First-principles data

formula	symmetry	functional	magnetic moment per atom [Bohr magnetons per atom]
zinc-blende MgTe	-	r2SCAN+rVV10	0.0
GaTaO4	Cmmm, no. 65	GGA-PBEsol	0.0